First-principles data

Compound, Symmetry, Functional, Result
SnCs2Br4I2, "I4/mmm, tetragonal", PBEsol, elastic stiffness constant C44 7.36 GPa; Poisson's ratio (Voigt–Reuss–Hill average) 0.282; polycrystalline longitudinal sound velocity 1.983 km/s; transverse sound velocity vt of the polycrystalline aggregate 1.092 km/s; Debye temperature from elastic wave velocities 107.9 K
Ga5Sc4Ca, "P4/mmm, tetragonal", PET-OMAD-S (machine-learned potential), elastic stiffness constant C44 64.49 GPa; Poisson's ratio (Voigt–Reuss–Hill average) 0.301